Calculated properties

HfZr₂CoNi₂Al₃ in Amm2, #38, +1% biaxial strain in the (001) plane by r²SCAN+SOC -> volume per atom 16 Å³/atom
IrRhSi2 in P21/m, +1% biaxial strain in the (010) plane by r2SCAN -> volume per atom 14 Å³/atom